DFT results

Zr2N2O [I4/mmm]
functional: DFT (r2SCAN)
mean electronic relative permittivity: 5.296
long-wavelength refractive index (mean over directions): 2.301
birefringence (extraordinary less ordinary index): -0.378

PdNiSn4 [P4/mmm]
functional: DFT (PBEsol)
elastic constant C33: 128.1 GPa
elastic constant C44: 23.63 GPa
Drude plasma energy (mean over directions): 6.107 eV
Drude plasma energy (in the basal plane): 6.155 eV
Drude plasma energy (along c): 6.008 eV
resistivity times mean free path, ρλ (mean over directions): 11.99 10⁻¹⁶ Ω m²

HfO2 [No. 137], uniaxial [110] strain of +1%
functional: GLLB-SC
calculated smallest direct gap: 7.842 eV
lab value: unstrained HfO2 (phase not stated): smallest direct gap 5.9 eV

Ba2RuZnN [No. 123]
functional: DFT (PBEsol)
formation energy: -0.29 eV/atom

wurtzite AlN, (11-20) biaxial strain, ε = -0.75%
functional: hybrid DFT (HSE06)
calculated band gap: 5.68 eV
lab value: unstrained AlN (wurtzite, P63mc): band gap 6.2 eV (300 K, direct)

BaNi2As2 [No. 164]
functional: DFT (PBEsol)
density of states within about 0.2 eV of the Fermi level: 0.601 states/eV per atom
shear modulus (Hill average): 34.56 GPa
Young's modulus (Hill average): 90.77 GPa
elastic constant C11: 121.7 GPa
elastic constant C12: 52.25 GPa
elastic constant C13: 58.88 GPa

VNbC2 [I41/amd]
functional: PET-OMat-S (machine-learned potential)
bulk modulus: 286 GPa

Mg3Zn3SnO8 [C2/m]
functional: SevenNet-l3i5 (machine-learned potential)
formation energy: -1.88 eV/atom

PdPtNi2GeSi [No. 99], uniaxial [110] strain of -1.6%
functional: hybrid DFT (HSE06)
volume: 12.8 Å³/atom

C2CdN2S2 [No. 14]
functional: r2SCAN+D3(BJ)
volume: 18.2 Å³/atom

CsKHgO2 [I4mm], on the lattice of CsRbHgO2
functional: hybrid DFT (HSE06)
mean distance to the nearest neighbour: 2.318 Å
mean distance from the K site to its 5 nearest neighbours: 3.045 Å

ordered W0.5Mo0.5Ge0.5Si1.5 [No. 8]
functional: hybrid DFT (HSE06)
calculated band gap: 0.00 eV